Simulation summary

a Si dangling bond (backed by two Si and one O) with added SH near the interface of La-doped HfO2/SiO2 on Si(001), 0.4 Å into the Si from interface 4, the lower (001) face of Si against SiO2 by HSE06 hybrid DFT (remark: one site in one model; the site was built around H, so may be tight; a lower structure may be missing; its depth differs with its charge; not checked against measurements) => passivation reaction energy (negative if exothermic) exchanging atoms with orthorhombic S8 and H2 molecules (Fermi level at mid-gap of Si) -2.11 eV, ΔE_rxn for passivation (H2S in, 1/2 H2 out, EF at Si midgap, neg. = exothermic) -1.68 eV